Compound, Space group, Case, Functional, Remark, Interaction energy of the pair (negative for attraction) [eV]
orthorhombic Rh₄ScSn₇, Amm2, far pair, optPBE-vdW, doubtful: it includes the strain energy of another functional's geometry, 0.059